{"formula": "hydroxylated m-ZrO₂(001) at a bridging OH coverage of 7.5 nm⁻²", "case": "Al atom (in C4H10AlO; bonded to O and C, and to 3 O of the surface) of the adsorbed product of the step O-H* + AlMe2(OiPr) → O-AlMe(OiPr)* + CH4, adsorption density 0.93 nm⁻²", "xc": "r²SCAN+rVV10", "remark": "the product may have lower forms", "bond length Al-O [Å]": 1.86, "bond length Al-C [Å]": 1.97, "shortest bond length Al-O (to the surface) [Å]": 1.83, "longest bond length Al-O (to the surface) [Å]": 2.10, "height above the adsorbate-free surface's top heavy atom [Å]": 0.7}
{"formula": "amorphous Al₂O₃ with 7.2 F atoms/nm²", "case": "Al atom (bonded to O and 2 C, and to F of the surface) of intact adsorbed AlMe2(OiPr), adsorption density 0.90 nm⁻²", "xc": "r²SCAN+rVV10", "remark": "one small patch, and a learned potential made the glass; the surface is metastable, as it has a lower form; a bond of the surface opens", "bond length Al-O [Å]": 1.88, "bond length Al-C [Å]": 1.95, "bond length Al-F (to the surface) [Å]": 1.85, "height above the adsorbate-free surface's top heavy atom [Å]": 1.3}